| compound | case | method | remark | initial-state O 1s binding-energy shift (relative to its element's mean in the defect-free film) [eV] | initial-state O 1s binding-energy shift (relative to the same atom without the defect) [eV] |
|---|---|---|---|---|---|
| amorphous indium-gallium oxide (1:2 In:Ga) | O atom (bonded to 1 In and 2 Ga; 3.18 Å from the defect) at an O vacancy holding one H (charge -1; as H on metal; the missing O was bonded to 2 In and 1 Ga; nearest metals Ga at 1.5 Å, In at 2.0 Å, In at 2.4 Å, Ga at 3.0 Å and Ga at 3.4 Å) | r2SCAN | not checked against measurements; a learned potential made the glass; metals trap two of the electrons, and in HSE06 such forms are almost never as stable as charge +1; without the cell's charged background, about 0.2 eV higher per unit of positive charge; with the core hole its sign may differ | -0.41 | -0.02 |
| underdense amorphous InGaZnO4 of density 4.75 g/cm³ | O atom (bonded to 2 Ga and 1 Zn; 2.84 Å from the defect) at an O vacancy holding one H (charge -1; as H on metal; the missing O was bonded to 2 In and 1 Ga; nearest metals Ga at 1.9 Å, In at 2.0 Å, In at 3.1 Å, Zn at 3.1 Å and In at 3.8 Å) | r2SCAN | not checked against measurements; a learned potential made the glass; it may ionize in a larger cell; metals trap two of the electrons, and in HSE06 such forms are almost never as stable as charge +1; without the cell's charged background, about 0.2 eV higher per unit of positive charge; with the core hole its sign may differ | 0.25 | 0.16 |
| amorphous In-Ga-Zn oxide (In:Ga:Zn = 1:1:4) | O atom (bonded to 1 In and 3 Zn; 3.34 Å from the defect) at an O vacancy (charge +2; the missing O was bonded to 1 In and 3 Zn; nearest metals Zn at 2.4 Å, Zn at 2.4 Å, Zn at 2.4 Å, In at 2.6 Å and Zn at 3.1 Å) | r2SCAN | not checked against measurements; a learned potential made the glass; includes a lasting rearrangement of the glass; without the cell's charged background, about 0.2 eV higher per unit of positive charge; with the core hole its sign may differ | 0.45 | 0.29 |
| amorphous Ga-Zn oxide (Ga:Zn = 2:1) | O atom (bonded to 2 Ga and 1 Zn; 3.98 Å from the defect) at interstitial H (charge -1; as H on metal; nearest metals Zn at 1.6 Å, Zn at 1.7 Å, Zn at 2.4 Å, Zn at 2.8 Å and Ga at 3.5 Å) | r2SCAN | not checked against measurements; a learned potential made the glass; usually not the lowest form at this charge; includes a lasting rearrangement of the glass; without the cell's charged background, about 0.2 eV higher per unit of positive charge; with the core hole its sign may differ | -0.39 | 0.03 |
| amorphous In-Zn oxide (In:Zn = 1:3) | O atom (bonded to 1 In and 3 Zn; 3.78 Å from the defect) at interstitial H (charge -1; as a hydroxyl; nearest metals Zn at 2.0 Å, Zn at 2.2 Å, Zn at 2.6 Å, In at 2.6 Å and Zn at 2.7 Å) | r2SCAN | not checked against measurements; a learned potential made the glass; it may ionize in a larger cell; metals trap two of the electrons, and in HSE06 such forms are almost never as stable as charge +1; without the cell's charged background, about 0.2 eV higher per unit of positive charge; with the core hole its sign may differ | -0.13 | -0.07 |
| amorphous indium-zinc oxide (5:1 In:Zn) | O atom (bonded to 3 In; to 4 In without the defect; 1.83 Å from the defect) at an O vacancy (charge +2; the missing O was bonded to 4 In; nearest metals In at 2.1 Å, In at 2.2 Å, In at 2.3 Å, In at 2.3 Å and In at 3.4 Å) | r2SCAN | not checked against measurements; a learned potential made the glass; includes a lasting rearrangement of the glass; without the cell's charged background, about 0.2 eV higher per unit of positive charge; with the core hole its sign may differ | 0.32 | 0.34 |